DFT results

methylated amorphous SiO2 with 2.8 Si-CH3/nm² and 1.4 OH/nm² (model of SiOCH), bis(ethylcyclopentadienyl)ruthenium adsorbed on a full inhibitor layer of hexamethyldisilazane (bound by SiMe3(NHSiMe3) + H* → SiC3H9* + SiC3H11N; 0.7 per nm²), 1.45 nm² slab cell, gas phase at 10 Pa
functional: transition-state theory on r²SCAN+rVV10
remark: not checked against measurements; one patch of a glass that a learned potential made; the slab may have a lower form; with estimated vibrations
common logarithm of the fraction of sites occupied by the intact molecule at equilibrium at 250 °C, disregarding reactions: -8.3